Computed values

DFT (r2SCAN) run on SrFeRhP2 (space group I-4m2) finished: lattice parameter a = 3.860 angstrom, lattice constant c = 11.78 angstrom, mass per unit volume = 5.834 g/cm^3, mean nearest-neighbor separation = 2.462 angstrom
PET-OMat-S+D3(BJ) (machine-learned potential) run on GaPSe4 (space group P-42c, #112) (remark: doubtful: it relaxed to a cell whose proportions differ from the given one's by over 8%) finished: c44 = 20.88 GPa, ν (Hill average) = 0.240
PBE0 run on Sr2AsBr (space group R-3m, #166), +2.4% biaxial strain in the (0001) plane finished: calculated minimum direct band gap = 2.715 eV
DFT-PBEsol run on IrRu7 (space group Fm-3m, #225) finished: bulk resistivity at room temperature = 7.8 μΩ cm
DFT (r2SCAN) run on BaMgGeSe4 (space group P4/nbm, #125) finished: hole effective mass (harmonic mean over directions) = 0.780 m₀
r²SCAN+D3(BJ)+SOC run on RbZnGaBr6 (space group P312, #149) finished: calculated band gap = 2.92 eV
HSE06+D3(BJ) run on Bi3AsTe6 (space group R3m, #160) finished: calculated minimum direct band gap = 0.606 eV
DFT-PBEsol run on CsRb2InBr2Cl2 (space group P2/m) finished: modulus of rigidity (Hill average) = 6.78 GPa, E_Hill = 17.83 GPa, maximum zone-centre vibrational frequency of the computational cell = 125.2 cm⁻¹, ν (Hill average) = 0.314, longitudinal wave speed cL in a polycrystal = 2.662 km/s, speed of sound (shear waves, polycrystal) = 1.385 km/s
N12 run on Pd3AuInSn (space group P3m1, #156) finished: E_form = -0.52 eV atom⁻¹
DFT (r2SCAN) run on CaNa2SiSTe3 (space group Cm, #8), on the lattice of CaAg2SiSTe3 finished: static relative permittivity = 9.3
DFT (r2SCAN) run on In3GaAs4 (space group P-4m2), +0.75% biaxial strain in the (110) plane finished: average volume per atom = 27.2 Å³/atom
DFT (r2SCAN) run on BaSr2CaO4 (space group Cmmm, #65), -2.4% biaxial strain in the (001) plane finished: lowest optical-branch frequency at the BZ center (negative for an imaginary mode) = 86.47 cm⁻¹, mean electronic dielectric constant ε∞ = 3.694, direction-averaged n(0) = 1.922
PET-OMAD-S (machine-learned potential) run on NiGaSn (space group F-43m, #216) finished: longitudinal wave speed cL in a polycrystal = 4.420 km/s, speed of sound (shear waves, polycrystal) = 2.279 km/s, Debye temperature from elastic constants = 295.5 K
HISS run on NaCO3 (space group R-3c, #167) finished: average volume per atom = 12.8 Å³/atom
hybrid DFT (HSE06) run on α-ditungsten carbide (space group P-3m1, #164) finished: calculated band gap = 0.00 eV; vs observed: W2C (hexagonal): band gap 0 eV (a metal, no gap)
hybrid DFT (HSE06) run on InGeSb (space group P3m1, #156) finished: density of states within about 0.4 eV of the Fermi energy = 0.307 states/eV per atom, maximum zone-centre vibrational frequency of the computational cell = 172.5 cm⁻¹